Calculated properties

Compound & Space group & System & Method & Result \\
\hline
orthorhombic Hf$_{6}$In$_{5}$Sb & Cmmm & - & DFT (r2SCAN) & volume 21.5 Å3/atom \\
orthorhombic MgZr$_{3}$N & Pmmm & neutral $\mathrm{B_{i}}$ defect, 30-site supercell & rev-vdW-DF2 & density of states N(E) averaged over approximately E$_{F}$ ± 0.4 eV 0.570 states/eV per atom \\
ScNbCo2Sb2 & Pmn21 & - & HSEsol & calculated direct band gap 1.294 eV \\
monoclinic TaNbWMo$_{3}$ & P2$_{1}$/m & - & vdW-DF2 & density of states N(E) averaged over approximately E$_{F}$ ± 0.4 eV 0.543 states/eV per atom \\